Q: What does HSE06 give for an In–Zr defect pair (In$_{Hf}$–Zr$_{Hf}$) in m-hafnium oxide (charge 0, spin 1/2, about C1 symmetry, nucleus: Hf with 7 O at 2.07 to 2.18 Å, 2.07 Å from the atom with the most spin)?
A: The Voronoi spin population of the atom is -0.017 electrons, the s-projected spin magnetization within the atom's PAW sphere is -0.001 electrons, the p-projected spin magnetization within the atom's PAW sphere is -0.001 electrons and the atomic d spin population ρ$_d$ (PAW sphere) is -0.017 electrons.